PBEsol gives LaPd$_{4}$Zn in Cmmm a density of electronic states g(E) within roughly 0.4 eV on either side of the Fermi level of 0.396 states/eV per atom.
r2SCAN predicts that Y$_{2}$Mn$_{3}$FeGe$_{4}$ in C222 has a density of electronic states g(E) within roughly 0.4 eV on either side of the Fermi level of 0.572 states/eV per atom, a degree of spin polarisation around E$_{F}$ of 3.95 % and a maximum atom-resolved spin moment of 2.750 Bohr magnetons.
PBEsol predicts that MnNi$_{3}$Se$_{4}$ in P-43m has a density of electronic states g(E) within roughly 0.4 eV on either side of the Fermi level of 0.661 states/eV per atom.
LDA predicts that C substituting for B in HfB12 in Fm-3m (8.33% C) has a density of electronic states g(E) within roughly 0.4 eV on either side of the Fermi level of 0.117 states/eV per atom.
r2SCAN gives MgLa2FeO6 in R-3 (remark: doubtful) a density of electronic states g(E) within roughly 0.4 eV on either side of the Fermi level of 0.231 states/eV per atom and a degree of spin polarisation around E$_{F}$ of 93.80 %.
r2SCAN gives a Pb$_{\mathrm{In}}$ center in La$_{3}$RuIn in R3c (1 in 6) a density of electronic states g(E) within roughly 0.4 eV on either side of the Fermi level of 0.702 states/eV per atom.
vdW-DF3-opt1 predicts that CsRbNbI6 in F-43m has a density of electronic states g(E) within roughly 0.4 eV on either side of the Fermi level of 0.719 states/eV per atom.
PBEsol gives a La$_{\mathrm{Ti}}$ center in L12 TiIr$_{3}$ (1 in 8) a density of electronic states g(E) within roughly 0.4 eV on either side of the Fermi level of 0.762 states/eV per atom.
LDA predicts that NbW$_{3}$S$_{6}$Se$_{2}$ in P-6m2 has a density of electronic states g(E) within roughly 0.4 eV on either side of the Fermi level of 0.232 states/eV per atom.
r2SCAN predicts that a Mg$_{\mathrm{Zn}}$ center in TaNi$_{9}$Zn$_{2}$ in P4/mmm (1 in 8) has a density of electronic states g(E) within roughly 0.4 eV on either side of the Fermi level of 0.656 states/eV per atom, a degree of spin polarisation around E$_{F}$ of -47.67 %, a total magnetic moment per cell of 8.732 Bohr magnetons and a maximum atom-resolved spin moment of 0.507 Bohr magnetons.
HSE06 gives a Na$_{\mathrm{Nb}}$ center in NbPt$_{2}$ in Immm (1 in 9) a density of electronic states g(E) within roughly 0.4 eV on either side of the Fermi level of 0.433 states/eV per atom.
r²SCAN-L gives a Co$_{\mathrm{Pt}}$ center (4-fold site) in Pt$_{2}$Si in P31m (1 in 18) a density of electronic states g(E) within roughly 0.4 eV on either side of the Fermi level of 0.315 states/eV per atom.
r²SCAN+SOC predicts that Ru$_{5}$Rh in R32 has a density of electronic states g(E) within roughly 0.4 eV on either side of the Fermi level of 0.847 states/eV per atom.
r²SCAN+D3(BJ)-ATM gives HfTaVC$_{2}$ in R3m a density of electronic states g(E) within roughly 0.4 eV on either side of the Fermi level of 0.430 states/eV per atom.
LDA predicts that Rh$_{7}$Pt$_{5}$ in C2/m has a density of electronic states g(E) within roughly 0.4 eV on either side of the Fermi level of 1.593 states/eV per atom.
PBEsol predicts that Ti$_{2}$Sn$_{2}$S$_{5}$Se$_{3}$ in Cm has a density of electronic states g(E) within roughly 0.4 eV on either side of the Fermi level of 0.260 states/eV per atom.
vdW-DF-C09 predicts that a La$_{\mathrm{Ca}}$ center (14-fold site) in Ca$_{3}$Pd$_{2}$ in R-3 (1 in 18) has a density of electronic states g(E) within roughly 0.4 eV on either side of the Fermi level of 0.441 states/eV per atom.
BEEF-vdW predicts that L21 NbRu$_{2}$Al has a density of electronic states g(E) within roughly 0.4 eV on either side of the Fermi level of 0.121 states/eV per atom.
r²SCAN+rVV10 gives Ta$_{3}$V$_{2}$Ni in Cmmm a density of electronic states g(E) within roughly 0.4 eV on either side of the Fermi level of 1.105 states/eV per atom.
r²SCAN+SOC gives Ti$_{3}$VMoC$_{5}$ in Cm a density of electronic states g(E) within roughly 0.4 eV on either side of the Fermi level of 0.344 states/eV per atom and an energy relative to the composition-weighted average of Ti$_{3}$V$_{2}$C$_{5}$ and Ti$_{3}$Mo$_{2}$C$_{5}$ in their C2/m forms of -2.983 meV/atom.
r²SCAN+rVV10 gives a V$_{\mathrm{In}}$[0] center in CaMgIn in I4/mmm (30-atom cell) a density of electronic states g(E) within roughly 0.4 eV on either side of the Fermi level of 0.588 states/eV per atom.
vdW-DF-C09 predicts that a neutral H interstitial in TaMoS4 in R3m (24-atom cell) has a density of electronic states g(E) within roughly 0.4 eV on either side of the Fermi level of 0.246 states/eV per atom.
PBEsol predicts that Mo$_{2}$Ta$_{3}$NbAl$_{2}$C$_{6}$ in Pm has a density of electronic states g(E) within roughly 0.4 eV on either side of the Fermi level of 0.365 states/eV per atom and an energy relative to the composition-weighted average of MoNb$_{2}$AlC$_{3}$ and MoTa$_{2}$AlC$_{3}$ in their R3m forms of -4.903 meV/atom.
PBEsol gives CrTiZrN3 in I4mm a density of electronic states g(E) within roughly 0.4 eV on either side of the Fermi level of 0.383 states/eV per atom, a degree of spin polarisation around E$_{F}$ of -6.50 % and a maximum atom-resolved spin moment of 2.056 Bohr magnetons.